Simulation summary

With HSE06 + transition-state theory with r²SCAN prefactors, we obtain for an O vacancy holding two H in amorphous InGaZnO4 (cooled at 3 K/ps) (site average) (remark: a learned potential made the glass; not checked against measurements; in r2SCAN it would probably ionise first at some sites) a lg of the lowest-barrier 2 metal–H → metal–H + hydroxyl rate in s⁻¹, 0 charge state, 100 °C of -4.2, a lg of the lowest-barrier 2 metal–H → metal–H + hydroxyl rate in s⁻¹, 0 charge state, 250 °C of 0.7 and a lg of the lowest-barrier 2 metal–H → metal–H + hydroxyl rate in s⁻¹, 0 charge state, 400 °C of 3.5. Calculations on the reaction CS2(g) + e⁻ → CS⁺(g) + S(g) + 2e⁻ with r²SCAN-D4//ωB97X-D3(BJ) (remark: not checked against measurements) yield a thermochemical threshold Eth(0 K) of 16.24 eV.